1. CpH on the Co/Si-terminated CoSi(100) surface: RPBE//rev-vdW-DF2 (remark: the same calculation in rev-vdW-DF2 missed its lab check) binding energy to the surface (negative if bound) -0.34 eV, formation energy w.r.t. CH4(g) + H2(g) 6.16 eV
2. clean (0001) facet of Ru, reaction [C2H5O]* + Ru(chd)(CO)3 → [C2H5O]Ru(chd)(CO)2* + CO (Ru(chd)(CO)3 = tricarbonyl(1,3-cyclohexadiene)ruthenium) at a full inhibitor layer of ethanol (bound by EtOH → C2H5O* + ½ H2; 5.7 per nm²), supercell area 1.57 nm², p_gas = 10 Pa: transition-state theory on r2SCAN+rVV10 (remark: not checked against measurements; a spectator ligand has slipped on or left its metal; from a constrained structure, not a true saddle; the top may be a constrained point on the way into the layer; with estimated vibrations) log10 of the net rate per site in s⁻¹ at 150 °C, for this reaction in the absence of competing ones -23.7, log10 of the net rate per site in s⁻¹ at 250 °C, for this reaction in the absence of competing ones -19.9, log10 of the net rate per site in s⁻¹ at 350 °C, for this reaction in the absence of competing ones -17.2